DFT results

r2SCAN predicts that Ca3LaPt8 (P3m1, trigonal) has a Ca 3d partial density of states at the Fermi level per eV per Ca atom of 0.19, a La 5d partial density of states at the Fermi level per eV per La atom of 0.62, a La 4f partial density of states at the Fermi level per eV per La atom of 0.044 and a Pt 5d partial density of states at the Fermi level per eV per Pt atom of 0.47.
r2SCAN predicts that K2LuIrO6 (Fm-3m, cubic) has a Lu 5d partial density of states at the Fermi level per eV per Lu atom of 0.068, a Lu 4f partial density of states at the Fermi level per eV per Lu atom of 0.055, an Ir 5d partial density of states at the Fermi level per eV per Ir atom of 1.60 and an O 2p partial density of states at the Fermi level per eV per O atom of 0.48.
r2SCAN predicts that Ba2Pd7Al12 (P-6, hexagonal) has a Ba 5d partial density of states at the Fermi level per eV per Ba atom of 0.50, a Pd 4d partial density of states at the Fermi level per eV per Pd atom of 0.19 and an Al 3p partial density of states at the Fermi level per eV per Al atom of 0.47.
r2SCAN predicts that Fe4Ni2GeSi (P-4m2) has a Fe 3d partial density of states at the Fermi level per eV per Fe atom of 0.38, a Ni 3d partial density of states at the Fermi level per eV per Ni atom of 0.55, a Ge 4s partial density of states at the Fermi level per eV per Ge atom of 0.036, a Ge 4p partial density of states at the Fermi level per eV per Ge atom of 0.23 and a Si 3p partial density of states at the Fermi level per eV per Si atom of 0.23.
r2SCAN gives Pd12Cu6Sb (R-3, rhombohedral) a Pd 4d partial density of states at the Fermi level per eV per Pd atom of 0.65, a Cu 3d partial density of states at the Fermi level per eV per Cu atom of 0.19, a Sb 5s partial density of states at the Fermi level per eV per Sb atom of 0.13 and a Sb 5p partial density of states at the Fermi level per eV per Sb atom of 0.42.
r2SCAN gives La3Ni2Ag2Si4 (Immm, orthorhombic) a La 5d partial density of states at the Fermi level per eV per La atom of 1.05, a La 4f partial density of states at the Fermi level per eV per La atom of 0.079, a Ni 3d partial density of states at the Fermi level per eV per Ni atom of 0.72, an Ag 4d partial density of states at the Fermi level per eV per Ag atom of 0.075 and a Si 3p partial density of states at the Fermi level per eV per Si atom of 0.41.
r2SCAN+rVV10 gives Y4SbSe2 (Cmcm) an Y 4d partial density of states at the Fermi level per eV per Y atom of 0.81, a Sb 5s partial density of states at the Fermi level per eV per Sb atom of 0.012, a Sb 5p partial density of states at the Fermi level per eV per Sb atom of 0.052 and a Se 4p partial density of states at the Fermi level per eV per Se atom of 0.060.
r2SCAN gives Ba4Au3Ge20 (Pm-3n) a Ba 5d partial density of states at the Fermi level per eV per Ba atom of 0.19, an Au 5d partial density of states at the Fermi level per eV per Au atom of 0.17, a Ge 4s partial density of states at the Fermi level per eV per Ge atom of 0.042 and a Ge 4p partial density of states at the Fermi level per eV per Ge atom of 0.26.
r2SCAN gives CaMg2Cu2Si2 (R-3m, rhombohedral) a Ca 3d partial density of states at the Fermi level per eV per Ca atom of 0.34, a Cu 3d partial density of states at the Fermi level per eV per Cu atom of 0.064 and a Si 3p partial density of states at the Fermi level per eV per Si atom of 0.23.
r2SCAN predicts that VCrCo2 (P4/mmm) has a V 3d partial density of states at the Fermi level per eV per V atom of 1.15, a Cr 3d partial density of states at the Fermi level per eV per Cr atom of 0.65 and a Co 3d partial density of states at the Fermi level per eV per Co atom of 0.24.
r2SCAN+rVV10 predicts that La2SnSb (Cmcm, orthorhombic) has a La 5d partial density of states at the Fermi level per eV per La atom of 0.68, a La 4f partial density of states at the Fermi level per eV per La atom of 0.043, a Sn 5s partial density of states at the Fermi level per eV per Sn atom of 0.004, a Sn 5p partial density of states at the Fermi level per eV per Sn atom of 0.41, a Sb 5s partial density of states at the Fermi level per eV per Sb atom of 0.001 and a Sb 5p partial density of states at the Fermi level per eV per Sb atom of 0.058.
r2SCAN predicts that Rh2GeSi (P21/m) has a Rh 4d partial density of states at the Fermi level per eV per Rh atom of 0.52, a Ge 4s partial density of states at the Fermi level per eV per Ge atom of 0.046, a Ge 4p partial density of states at the Fermi level per eV per Ge atom of 0.26 and a Si 3p partial density of states at the Fermi level per eV per Si atom of 0.18.
r2SCAN predicts that ZrMo2 (P63/mmc) has a Zr 4d partial density of states at the Fermi level per eV per Zr atom of 0.32 and a Mo 4d partial density of states at the Fermi level per eV per Mo atom of 0.51.
r2SCAN predicts that Ca4RuIr2 (C2/m) has a Ca 3d partial density of states at the Fermi level per eV per Ca atom of 0.16, a Ru 4d partial density of states at the Fermi level per eV per Ru atom of 0.27 and an Ir 5d partial density of states at the Fermi level per eV per Ir atom of 0.19.
r2SCAN gives HfZr14Ta (Amm2, orthorhombic) a Hf 5d partial density of states at the Fermi level per eV per Hf atom of 0.86, a Zr 4d partial density of states at the Fermi level per eV per Zr atom of 0.99 and a Ta 5d partial density of states at the Fermi level per eV per Ta atom of 0.69.
r2SCAN predicts that MgAgAu6 (P-6m2, hexagonal) has an Ag 4d partial density of states at the Fermi level per eV per Ag atom of 0.045 and an Au 5d partial density of states at the Fermi level per eV per Au atom of 0.094.
r2SCAN predicts that GdTaC2 (R-3m, rhombohedral) has a Gd 5d partial density of states at the Fermi level per eV per Gd atom of 0.084, a Gd 4f partial density of states at the Fermi level per eV per Gd atom of 0.030, a Ta 5d partial density of states at the Fermi level per eV per Ta atom of 0.099 and a C 2p partial density of states at the Fermi level per eV per C atom of 0.18.
r2SCAN predicts that La4PdSn8 (Pmm2, orthorhombic) has a La 5d partial density of states at the Fermi level per eV per La atom of 0.44, a La 4f partial density of states at the Fermi level per eV per La atom of 0.064, a Pd 4d partial density of states at the Fermi level per eV per Pd atom of 0.17, a Sn 5s partial density of states at the Fermi level per eV per Sn atom of 0.024 and a Sn 5p partial density of states at the Fermi level per eV per Sn atom of 0.29.
r2SCAN gives Y3CoIn3Sn2 (P-62m, hexagonal) an Y 4d partial density of states at the Fermi level per eV per Y atom of 0.46, a Co 3d partial density of states at the Fermi level per eV per Co atom of 0.30, an In 5s partial density of states at the Fermi level per eV per In atom of 0.021, an In 5p partial density of states at the Fermi level per eV per In atom of 0.11, a Sn 5s partial density of states at the Fermi level per eV per Sn atom of 0.007 and a Sn 5p partial density of states at the Fermi level per eV per Sn atom of 0.098.
r2SCAN gives MgRh2Zn6 (C2/m, monoclinic) a Rh 4d partial density of states at the Fermi level per eV per Rh atom of 0.47 and a Zn 3d partial density of states at the Fermi level per eV per Zn atom of 0.008.
r2SCAN predicts that Sc4MgPd5 (P4/mmm) has a Sc 3d partial density of states at the Fermi level per eV per Sc atom of 0.63 and a Pd 4d partial density of states at the Fermi level per eV per Pd atom of 0.16.
r2SCAN predicts that NiRhPd (Pmm2) has a Ni 3d partial density of states at the Fermi level per eV per Ni atom of 1.06, a Rh 4d partial density of states at the Fermi level per eV per Rh atom of 1.48 and a Pd 4d partial density of states at the Fermi level per eV per Pd atom of 0.73.
r2SCAN gives LaMg2Au4Al (R-3m, rhombohedral) a La 5d partial density of states at the Fermi level per eV per La atom of 1.07, a La 4f partial density of states at the Fermi level per eV per La atom of 0.083, an Au 5d partial density of states at the Fermi level per eV per Au atom of 0.069 and an Al 3p partial density of states at the Fermi level per eV per Al atom of 0.45.
r2SCAN gives CaAu2Al4Si (P4/nmm, tetragonal) a Ca 3d partial density of states at the Fermi level per eV per Ca atom of 0.23, an Au 5d partial density of states at the Fermi level per eV per Au atom of 0.037, an Al 3p partial density of states at the Fermi level per eV per Al atom of 0.22 and a Si 3p partial density of states at the Fermi level per eV per Si atom of 0.22.